Calculated properties

compound; system; method; remark; result
beta-Si3N4; Si-site vanadium, q = -1, S = 2/2, n_def = 1×10²⁰ cm⁻³, without phonon–carrier scattering, orientational average; HSE06 (partly with r²SCAN force constants) + T-matrix and Boltzmann transport; "the same calculation in r2SCAN missed its lab check on dopants that give free carriers; the defect's scattering is probably a little low; leaves out scattering by the defect's spin or reorientation; this method makes the pure crystal's conductivity far too high; a defect's relative effect may be much too large"; loss of lattice thermal conductivity (LTC) at 300 K 58 %
freestanding (101)-oriented ZrO2 thin film 6 cation layers thick, cut from the ferroelectric orthorhombic Pca2_1 phase; c-axis polarization, 37 Å² cell, 3 H2O added to each surface, 1 H⁺ relocated from the positively poled to the negatively poled surface; r²SCAN on r²SCAN+rVV10 geometries; "not checked against measurements; sensitive to the arrangement of H"; E_vac(P+ face) − E_vac(P− face) 1.25 eV